DFT results

Si: the Si(001) surface with 1 C, 1 Si, 1 Sn and 2 H added, structure cb857a | r2SCAN meta-GGA | E − E$_{start}$: -0.46 eV
HfO2: monoclinic HfO2 with 1 Mg and 1 O added, in charge state +2, structure 644dd8 | r2SCAN meta-GGA | E − E$_{start}$: -0.37 eV